Calculated properties

Sr2MgCu3As4 [P-4m2], Ge substituting for As (site 2 of 3), 1 in 16
functional: r2SCAN+rVV10
DOS within ~0.4 eV of E$_F$: 0.169 states/eV per atom

CuPtNb [P$\bar{6}$m2, hexagonal], neutral point defect Va$_{Pt}$, 36-atom simulation cell
functional: HSE12s
DOS within ~0.4 eV of E$_F$: 0.442 states/eV per atom

RuV$_{11}$ [C2/m, monoclinic], point defect Ti$_{V}$ (site 1 of 5), 1 out of 22
functional: r2SCAN
DOS within ~0.4 eV of E$_F$: 1.327 states/eV per atom

GaCr$_4$Nb [F$\bar{4}$3m, cubic], neutral point defect Va$_{Nb}$, 24-atom simulation cell
functional: r2SCAN
DOS within ~0.4 eV of E$_F$: 0.786 states/eV per atom

SnTi$_3$ [Pm$\bar{3}$m, cubic], point defect As$_{Sn}$, 1 out of 8
functional: BEEF-vdW
DOS within ~0.4 eV of E$_F$: 1.483 states/eV per atom

TaW2B6 [R-3m]
functional: MS-PBEl
DOS within ~0.4 eV of E$_F$: 0.324 states/eV per atom
E$_{mix}$ (ref. TaB$_2$ and WB$_2$, both P6/mmm): -13.23 meV atom⁻¹

1T-PdTe$_2$, point defect I$_{Te}$, dopant: I, 8.33%
functional: PBEsol
DOS within ~0.4 eV of E$_F$: 0.490 states/eV per atom

Sc4HfN5 [Immm], B substituting for N (site 3 of 3), 10% B
functional: vdW-DF-cx
DOS within ~0.4 eV of E$_F$: 0.220 states/eV per atom